Computed values

Within HSE06+D3(BJ), CI3F (Pnma) is found to have a calculated lowest direct bandgap of 2.854 eV.
Within GW (G0W0 from r2SCAN), GaNbO4 (P2/c) is found to have a calculated lowest direct bandgap of 4.807 eV.
Within r2SCAN meta-GGA, TlKIn2O2 (Cm) (in the CsKIn2O2 lattice) is found to have a calculated lowest direct bandgap of 1.092 eV.
InAl7As7Sb (Cm) was studied in GW (G0W0 from r2SCAN), where its calculated lowest direct bandgap equals 1.928 eV.
Ba2AlNbO6 (Fm-3m) was studied in HSE06 hybrid DFT, where its calculated lowest direct bandgap equals 4.560 eV.
Ag3AsSe3 (R3c) ((0001)-plane biaxial strain: +0.75%) was studied in HSE06@PBE, where its calculated lowest direct bandgap equals 1.745 eV.
Within GLLB-SC, scheelite-type SrMoO4 (I4_1/a) (at p = 4 GPa) is found to have a calculated lowest direct bandgap of 6.140 eV.
Within rVV10, C10CdMn2O10 (P-1) is found to have a calculated lowest direct bandgap of 2.935 eV.
YOI (R-3m) ((0001)-plane biaxial strain: +2.4%) was studied in HSE06+D3(BJ), where its calculated lowest direct bandgap equals 3.573 eV.
Cd3Zn5S4Se4 (P3m1) was studied in DD-PBE0, where its calculated lowest direct bandgap equals 1.860 eV.
Within HSE06+D3(BJ), C2N2Te2 (P2_12_12_1) is found to have a calculated lowest direct bandgap of 2.911 eV.
Within HSE06 hybrid DFT, K2CaCl4 (I4/mmm) (on the lattice of K2CaBr4) is found to have a calculated lowest direct bandgap of 5.740 eV.
Within rVV10, C6H10O3 (P3_2) (at p = 2 GPa) is found to have a calculated lowest direct bandgap of 4.300 eV.
CsLiSe (Cmcm) was studied in HSE06 hybrid DFT, where its calculated lowest direct bandgap equals 2.785 eV and its hole effective mass mh* harmonically averaged over directions equals 1.332 m0.
Within DD-r2SCANH, CsBiSSe (R3m) (+1.6% biaxial strain in the (0001) plane, other dimensions held) is found to have a calculated lowest direct bandgap of 2.432 eV.
La2AgAuO4 (P-1) was studied in HSE06 hybrid DFT, where its calculated lowest direct bandgap equals 3.007 eV.
Ga6As3P2Sb (Cm) was studied in r2SCAN+D3(BJ), where its calculated lowest direct bandgap equals 0.728 eV.
Within TASK, WMo2S2Se2Te2 (P3m1) ((0001)-plane biaxial strain: -3%) (remark: doubtful: the gap is so narrow that the bands may be crossed or inverted) is found to have a calculated lowest direct bandgap of 0.645 eV.
NaBaLaBr6 (P3) was studied in optB88-vdW, where its calculated lowest direct bandgap equals 2.969 eV.
CTe2 (Ibam) (C2/c starting geometry) was studied in HSE06 hybrid DFT, where its calculated lowest direct bandgap equals 0.743 eV.
Cd5Hg3Se6Te2 (R3m) was studied in HSE06 hybrid DFT, where its calculated lowest direct bandgap equals 0.160 eV.
K2In3 (I4/mmm) was studied in HSE06 hybrid DFT, where its calculated lowest direct bandgap equals 0.717 eV.
Within rev-vdW-DF2, PbZnSSe (R3m) (at 1 GPa) is found to have a calculated lowest direct bandgap of 1.060 eV.
Within r2SCANh, Al7P6Sb (Cm) (at 0.5 GPa) is found to have a calculated lowest direct bandgap of 1.297 eV.
C3H7NO2 (P-1) (at 1 GPa) was studied in HSE06+D3, where its calculated lowest direct bandgap equals 7.670 eV.
Within HSE06 hybrid DFT, HZnOF (Pmn2_1) is found to have a calculated lowest direct bandgap of 4.831 eV.
Cd3Zn5Te8 (R3m) was studied in r2SCAN meta-GGA, where its calculated lowest direct bandgap equals 1.256 eV.
As4N6O (Pnnm) (in the P4N6O lattice) was studied in DFT (PBEsol), where its calculated lowest direct bandgap equals 2.024 eV.
Experiment gives unstrained PbS (rocksalt, Fm-3m) a smallest direct gap of 0.41 eV (300 K). PbS (Amm2) ((001)-plane biaxial strain: +0.5%) was studied in r2SCAN meta-GGA, where its calculated lowest direct bandgap equals 0.700 eV.
Within HSE06 hybrid DFT, Sn3O4 (P2_1/c) (biaxially strained by +3% in the (100) plane, cell otherwise fixed) is found to have a calculated lowest direct bandgap of 3.047 eV.
Within HSE06 hybrid DFT, CuIrSnSe4 (Imma) is found to have a calculated lowest direct bandgap of 0.946 eV.
In the lab, unstrained InSe (rhombohedral, R3m) shows a smallest direct gap of 1.35 eV. Within HSE06+D3, InSe (C2/m) (-1% biaxial strain in the (100) plane) is found to have a calculated lowest direct bandgap of 2.092 eV, a strain energy Es of 0.842 meV atom⁻¹ and an average in-plane stress (tensile positive) of -0.465 GPa.